amorphous In-Zn mixed oxide with a molar In-to-Zn ratio of 2:1, In atom (neighbours O at 2.06, 2.10, 2.11, 2.17 and 2.19 Å; nearest metal Zn at 3.17 Å; 2.39 Å from the defect) at an O vacancy (charge +2; the missing O was bonded to 2 In and 1 Zn; nearest metals In at 2.4 Å, Zn at 2.6 Å, In at 2.8 Å, In at 3.0 Å and In at 3.1 Å) | r²SCAN (remark: not checked against measurements; a learned potential made the glass; without the cell's charged background, about 0.2 eV higher per unit of positive charge; with the core hole its sign may differ) | In 1s BE shift (initial state only) vs. mean In BE of the defect-free film 0.13 eV | initial-state In 1s core-level shift (CLS) from the same atom's binding energy in the pristine structure 0.29 eV